Calculated properties

| Formula | Symmetry | Case | Theory | Remark | Result | experimental value |
|---|---|---|---|---|---|---|
| Na2BeSiO4 | Pc | - | PBE+D3(BJ) | - | formation energy -2.51 eV/atom | - |
| TiTaC2 | Pmmn | +2.4% uniaxial strain along [100], other dimensions held | MACE-MPA-0 (machine-learned potential) | - | lowest optical phonon at the zone centre (negative if imaginary) 109.7 cm⁻¹ | - |
| MnS | P63/mmc | at 15 GPa | DFT-PBE | - | lattice constant a 3.192 Å; lattice constant c 5.550 Å; density 5.899 g/cm³; mean distance to the nearest neighbour 2.307 Å; shortest distance from S to its first shell of neighbours 2.307 Å; longest distance from S to its first shell of neighbours 2.307 Å | MnS (α, Fm-3m) at ambient pressure: density 3.99 g/cm³ (pycnometry) |
| CoZnO2 | P3m1 | +2.4% biaxial strain in the (0001) plane, other dimensions held | DFT-PBEsol | doubtful | density of states within about 0.4 eV of the Fermi level 0.516 states/eV per atom; spin polarisation near the Fermi level -86.25 % | - |